{"formula": "trigonal GeSi₂C₂Sn (112̄0)", "sg": "P3m1", "case": "5.2 Å film", "xc": "DFT (PBE)", "calculated band gap [eV]": 0.00}